Simulation summary

Formula, Symmetry, Case, Theory, Result
SnWO5, Pmc21, -2% uniaxial strain along [001], r²SCAN+SOC, strain energy Es 0.751 meV per atom; uniaxial stress (tension positive) -0.747 GPa
As1 Ga4 P2 Sb1, P-42m, -, r2SCAN, mass per unit volume 4.882 g/cm3; average nearest-neighbor distance 2.431 Å; a-axis lattice constant 5.671 Å; cell parameter along the c axis 5.684 Å; mean bond length between the Ga site and its 4 nearest neighbours 2.460 Å